compound & functional & remark & E$_{m}$(Cd_Cu–V_Cu) along [1$\bar{1}$0] [eV] & E$_{m}$(Cd_Cu–V_Cu) along [11$\bar{4}$] [eV] & E$_{m}$ of the Cd interstitial/interstitialcy along [1$\bar{1}$0] [eV] \\
\hline
Cd diffusion along the Σ9 (221)[1$\bar{1}$0] STGB in fcc Cu & r2SCAN & this method missed its lab check & 0.80 & 1.30 & 0.53 \\